DFT results

At the PBEsol + Landauer transport level, W at the Σ9 (114)[1-10] symmetric tilt grain boundary in fcc Ir (substituting for Ir, 3.19 solute atoms per nm²) (remark: the same calculation in r2SCAN missed its lab check on pure metals' clean boundaries; a lower structure may exist; may not be converged) shows an impurity-induced excess boundary resistance (resistance × area) of 0.166 fΩ m², a RA of 0.709 fΩ m², an average probability of electron reflection of 59.4 % and a G/A (Landauer) of 0.8382 ×10¹⁵ S/m².